{"formula": "InCu6O8", "sg": "Fm-3m", "case": "substitutional C on the O site, 3.12% C doping", "xc": "rMS-RPBEl", "density of states N(E) averaged over approximately EF ± 0.4 eV [states/eV per atom]": 0.410}
{"formula": "La3PdGa3Ge2", "sg": "P-62m", "case": "Bi substituting for Ge, 16.7% Bi", "xc": "PBEsol", "density of states N(E) averaged over approximately EF ± 0.4 eV [states/eV per atom]": 0.461}
{"formula": "Nb4Ta", "sg": "I4/m", "case": "substitutional Sc on the Ta site, 1/5 substitution", "xc": "SG4", "density of states N(E) averaged over approximately EF ± 0.4 eV [states/eV per atom]": 1.409}
{"formula": "Sn2Sc6O", "sg": "P-3m1", "case": "neutral Sn-on-Sc antisite, 27-atom host supercell", "xc": "PBEsol", "density of states N(E) averaged over approximately EF ± 0.4 eV [states/eV per atom]": 1.008}